Computed values

| Formula | Case | Method | Remark | Result |
|---|---|---|---|---|
| pair of neutral Rb and Ta atoms in vacuum | zero of energy at infinitely separated atoms, lowest electronic state obtained | scalar-relativistic PBE0 | not checked against measurements; lacks spin-orbit coupling, which matters here | interaction energy at a separation of 1.1 Å 145.6 eV; interaction energy at a separation of 1.2 Å 96.34 eV; interaction energy at a separation of 1.3 Å 64.47 eV; interaction energy at a separation of 1.4 Å 43.16 eV; interaction energy at a separation of 1.5 Å 29.01 eV; interaction energy at a separation of 1.6 Å 19.49 eV |
| pair of neutral H and Lu atoms in vacuum | zero of energy at infinitely separated atoms, lowest electronic state obtained | scalar-relativistic Hartree-Fock | not checked against measurements | interaction energy at a separation of 0.3 Å 483.0 eV; interaction energy at a separation of 0.35 Å 329.3 eV; interaction energy at a separation of 0.4 Å 233.2 eV; interaction energy at a separation of 0.45 Å 169.3 eV; interaction energy at a separation of 0.5 Å 125.1 eV; interaction energy at a separation of 0.6 Å 70.95 eV |
| pair of neutral Be and V atoms in vacuum | zero of energy at infinitely separated atoms, lowest electronic state obtained | scalar-relativistic Hartree-Fock | not checked against measurements | interaction energy at a separation of 0.7 Å 90.72 eV; interaction energy at a separation of 0.8 Å 55.07 eV; interaction energy at a separation of 0.9 Å 34.20 eV; interaction energy at a separation of 1 Å 22.35 eV; interaction energy at a separation of 1.1 Å 15.68 eV; interaction energy at a separation of 1.2 Å 11.80 eV |
| an isolated pair of neutral Tc and I atoms | lowest electronic state found, relative to the separate atoms | scalar-relativistic r2SCAN | not checked against measurements; r2SCAN's free Tc atom has a configuration that isn't the lowest in CCSD(T) | interaction energy at a separation of 1.8 Å 7.121 eV; interaction energy at a separation of 2 Å 0.872 eV; interaction energy at a separation of 2.2 Å -1.737 eV; interaction energy at a separation of 2.4 Å -2.645 eV |